DFT results

| compound | symmetry | case | functional | remark | result |
|---|---|---|---|---|---|
| (001) orthorhombic W2MoSi6 surface | C222, orthorhombic | 19.9 Å film | HSE06 hybrid DFT | - | calculated energy band gap 0.00 eV |
| tetragonal Ag6InSn | P4/mmm, tetragonal | neutral silver vacancy (next to 8 Ag, 2 In and 2 Sn), 32-atom cell | GGA-PBE | doubtful | average DOS within approximately ±0.4 eV of the Fermi level 0.287 states/eV per atom |
| monoclinic In2BrCl | Pm, monoclinic | - | GW (G0W0@PBE) | - | calculated energy band gap 1.95 eV |
| MoTe2 | P21/m | neutral Mo vacancy (site 1 of 2), 24-atom cell, Mo-rich | r²SCAN+D3(BJ) | - | formation enthalpy 2.45 eV |
| (100) orthorhombic RbKS3 surface | Cmc2_1, orthorhombic | 11.0 Å film | HSE06@PBE | - | ionization potential 5.29 eV |
| orthorhombic ZrTiNbN3 | Imm2, orthorhombic | - | PET-OMAD-S (machine-learned potential) | - | K0 262 GPa |
| (100) orthorhombic ZrTiN surface | Pmn2_1, orthorhombic | 7.9 Å film | PET-MAD-S 1.6 (machine-learned potential) | - | surface energy γ 2.45 J/m^2 |
| trigonal GeSi2C2Sn | P3m1, trigonal | substitutional bismuth on the silicon site (next to 4 C), 1 in 8 | r2SCAN meta-GGA | doubtful: it includes the strain energy of another functional's geometry | substitutional energy 1.98 eV |